Simulation summary

According to r²SCAN+rVV10, monolayer WSTe stacked on monolayer PbI₂ has an interface dipole of 0.002 eV. According to r²SCAN+rVV10, a film of cubic PbTiO₃(110) on cubic La₂O₃(110) has an interface dipole of 1.47 eV. According to r²SCAN+rVV10, a film of cubic C(100) on rhombohedral KErS₂(10-11) has an interface dipole of 1.87 eV. At the r²SCAN+rVV10 level, Cc BiScO3(010) on Pmc21 ScAlN2(010) [wurtzite (10-10)] shows an interface dipole of 0.37 eV.